Compound; Symmetry; Case; Functional; Remark; Solution energy (Ta-rich, Pt from bulk Pt) [eV]; Solution energy (N-rich, Pt from bulk Pt) [eV]
hexagonal NTa; P6̄m2; Pt-for-Ta substitution, chemical-potential range limited by precipitation of the pure elements or by vacancies forming spontaneously, without other compounds as competing phases; optB86b-vdW on r²SCAN geometries; not checked against measurements; 4.66; 1.99